The point defect Bi_Pb in PbB₂GeO₆ (space group R3̄, No. 148) (1 in 4) was studied in GGA-PBE, where its lattice parameter along the a axis equals 4.829 Å, its c equals 17.07 Å, its average distance from the dopant site to its 6 nearest neighbors equals 2.582 Å and its ΔV_atom/V_atom equals 0.475 %.

Within GGA-PBEsol, N substituting for O (5-fold site) in BaSrTi2O6 (space group R3m) (8.33% N) (remark: doubtful) is found to have a maximum spin magnetic moment on a single atom of 0.475 Bohr magnetons.

the tantalum niobium vanadium oxide TaNbV₂O₁₀ (space group Pm, No. 6) was studied in GGA-PBE, where its density equals 3.943 g cm⁻³, its average nearest-neighbor distance ⟨dNN⟩ equals 1.788 Å, its lattice parameter along the a axis equals 5.506 Å, its b equals 3.453 Å, its c equals 11.87 Å and its β (conventional cell) equals 90.05 °.

Within WC, a (112̄0)-oriented surface of tantalum phosphide TaP (space group P6̄m2, No. 187) (8.2 Å film) (remark: doubtful: it includes the strain energy of another functional's geometry) is found to have a surface formation energy of 2.87 J m⁻².